DFT results

Compound, Space group, System, Functional, Remark, Result
Ti2CN, R-3m, "neutral Ti vacancy (next to 6 N), 32-atom cell", DFT (PBEsol), -, D(E) averaged from about 0.4 eV below to about 0.4 eV above EF 0.225 states/eV per atom
fcc Ir, Fm-3m, "Pt substituting for Ir, 1 in 27", DFT (r2SCAN), -, D(E) averaged from about 0.4 eV below to about 0.4 eV above EF 0.884 states/eV per atom
YAgPb, P-62m, -, DFT (LDA), "doubtful: the average over energy may be far from the value at the Fermi level itself, and can even change the other way", D(E) averaged from about 0.4 eV below to about 0.4 eV above EF 0.248 states/eV per atom
PdNi3Si4, Pm, -, DFT (r2SCAN), -, D(E) averaged from about 0.4 eV below to about 0.4 eV above EF 0.279 states/eV per atom
AuBe, P213, -, DFT (r2SCAN), -, D(E) averaged from about 0.4 eV below to about 0.4 eV above EF 0.223 states/eV per atom
WTaO4, P-421m, -, DFT (r2SCAN), -, D(E) averaged from about 0.4 eV below to about 0.4 eV above EF 0.346 states/eV per atom
La5Sn3, P63/mcm, -, DFT (PBEsol), -, D(E) averaged from about 0.4 eV below to about 0.4 eV above EF 1.157 states/eV per atom
ordered Ge2.5Si1.5C, Cm, "antimony-on-germanium substitution (site 1 of 5), 20% Sb", DFT (PBEsol), -, D(E) averaged from about 0.4 eV below to about 0.4 eV above EF 0.194 states/eV per atom
Cr3Si-type trimolybdenum silicide, -, "arsenic-on-silicon substitution, 1 in 8", LAK, -, D(E) averaged from about 0.4 eV below to about 0.4 eV above EF 0.464 states/eV per atom
Ni6AlBi, P4/mmm, -, DFT (PBEsol), doubtful, D(E) averaged from about 0.4 eV below to about 0.4 eV above EF 0.652 states/eV per atom
BaSrNb2O6, Fm-3m, "neutral barium self-interstitial, 30-atom cell", revPBE, -, D(E) averaged from about 0.4 eV below to about 0.4 eV above EF 0.271 states/eV per atom
In2TeSe, P4/mmm, "neutral Te vacancy, 32-atom cell", DFT (r2SCAN), -, D(E) averaged from about 0.4 eV below to about 0.4 eV above EF 0.329 states/eV per atom
NbSSe, Pm, "bismuth-on-niobium substitution (next to 2 S and 4 Se), 12.5% Bi", PBE+D3(BJ), -, D(E) averaged from about 0.4 eV below to about 0.4 eV above EF 0.511 states/eV per atom
Sn2Si3C4Ge, P3m1, "neutral Ge-on-C antisite (next to 1 Si), 40-atom cell", DFT (LDA), -, D(E) averaged from about 0.4 eV below to about 0.4 eV above EF 0.109 states/eV per atom
PdNiSi2, Pmc21, "lithium-on-palladium substitution, 12.5% Li", DFT (PBEsol), -, D(E) averaged from about 0.4 eV below to about 0.4 eV above EF 0.286 states/eV per atom
Co2NiSi6, P-3m1, -, RPBE, -, D(E) averaged from about 0.4 eV below to about 0.4 eV above EF 0.246 states/eV per atom
TiMoAl10, P312, -, SCAN, doubtful, D(E) averaged from about 0.4 eV below to about 0.4 eV above EF 0.457 states/eV per atom
MnNiAl2, P4/mmm, "neutral vacancy on the aluminum sublattice, 32-atom cell", DFT (PBEsol), -, D(E) averaged from about 0.4 eV below to about 0.4 eV above EF 0.608 states/eV per atom; degree of spin polarisation around EF -31.90 %; net spin magnetisation per cell 9.861 Bohr magnetons; maximum local spin moment 2.035 Bohr magnetons
EuInCdSb2, P3m1, -, DFT (r2SCAN), -, D(E) averaged from about 0.4 eV below to about 0.4 eV above EF 0.787 states/eV per atom; degree of spin polarisation around EF 68.23 %; maximum local spin moment 6.545 Bohr magnetons
Al3Ni2, R-3m, "palladium-on-nickel substitution, 25% Pd", PW91, -, D(E) averaged from about 0.4 eV below to about 0.4 eV above EF 0.633 states/eV per atom
WMoGe2Si2, Cmmm, "antimony-on-germanium substitution, 1 in 12", DFT (PBE), -, D(E) averaged from about 0.4 eV below to about 0.4 eV above EF 0.215 states/eV per atom
TaMo3S8, P-6m2, -, DFT (PBE), -, D(E) averaged from about 0.4 eV below to about 0.4 eV above EF 0.173 states/eV per atom
titanium monosilicide, Cmmm, "hafnium-on-titanium substitution, 1 in 16", DFT (r2SCAN), -, D(E) averaged from about 0.4 eV below to about 0.4 eV above EF 0.560 states/eV per atom
TaCu, R-3m, "neutral antisite copper on the tantalum sublattice, 32-atom cell", DFT (PBE), -, D(E) averaged from about 0.4 eV below to about 0.4 eV above EF 0.725 states/eV per atom